First-principles data

Compound; Case; Method; Remark; Result
melt-quenched amorphous Ge–As–Se (13 at.% Ge, 42 at.% As and 45 at.% Se); -; r²SCAN+rVV10; "a learned potential made the glass; this method failed its lab check; its conductivities tend to be low"; kAF (T = 600 K) 0.155 W/m-K
melt-quenched amorphous Si0.589C0.333N0.078:H (10 at.% H, 2.502 g/cm3); -; r²SCAN+rVV10; "a learned potential made the glass; this method failed its lab check; its conductivities tend to be low"; "thermal conductivity at 300 K from Allen-Feldman theory 0.949 W/m-K; 300 K thermal diffusivity 0.493 mm²/s"
melt-quenched amorphous Ga–Sb–Te (8 at.% Ga, 48 at.% Sb and 44 at.% Te); -; r²SCAN+rVV10; "a learned potential made the glass; its conductivities tend to be high"; "amorphous limit of thermal conductivity (Cahill–Pohl) at 300 K 0.26 W/m-K; Cahill-Pohl lower limit to the thermal conductivity at high T 0.26 W/m-K; compressional wave velocity 2.35 km/s; shear wave speed 1.31 km/s"
melt-quenched amorphous Ge–As–Sb–Te (33 at.% Ge, 30 at.% As, 6 at.% Sb and 31 at.% Te); -; r²SCAN+rVV10; "a learned potential made the glass; this method failed its lab check; its conductivities tend to be low"; kAF (T = 600 K) 0.176 W/m-K
melt-quenched amorphous germanium-oxygen (33.3 at.% Ge and 66.7 at.% O); P on the Ge site (P_Ge); HSE06; "this method missed its lab check; a learned potential made the glass; only 2 of 6 sites gave a value"; "site-to-site standard deviation of the vertical transition level (0 → +1) relative to the valence band maximum 0.34 eV; site-to-site standard deviation of the vertical transition level (0 → -1) relative to the valence band maximum 0.30 eV"
amorphous Zn54In22Sn19Ga5 oxide; -; r²SCAN+rVV10; a learned potential made the glass; volumetric mass density 6.13 g/cm³
melt-quenched amorphous Ta0.64La0.36Ox; -; r²SCAN+rVV10; a learned potential made the glass; "amorphous limit of thermal conductivity (Cahill–Pohl) at 300 K 0.70 W/m-K; Cahill-Pohl lower limit to the thermal conductivity at high T 0.74 W/m-K; compressional wave velocity 3.92 km/s; shear wave speed 2.05 km/s"
melt-quenched amorphous zirconium-aluminum-oxygen (18.2 at.% Zr, 18.2 at.% Al and 63.6 at.% O); Ce on the Zr site (Ce_Zr), avg. over sites; HSE06; "this method failed its lab check; a learned potential made the glass"; "(0/-) acceptor level above the valence band 2.94 eV; (0/-) acceptor level below the conduction band 2.33 eV"